tetragonal USbTe in #129, (100) surface plane, d_slab = 6.4 Å by GGA-PBEsol → magnetic moment per atom 0.78 μB per atom
FeSbTe in P21/c, (001) surface, 17.6 Å film by GGA-PBEsol → magnetic moment per atom 0.06 μB per atom
monoclinic Fe2PdNi6 in #12, (001) surface plane, d_slab = 7.1 Å by r²SCAN → magnetic moment per atom 1.22 μB per atom
tetragonal FrK2CrO4 in #121 by r²SCAN → magnetic moment per atom 0.12 μB per atom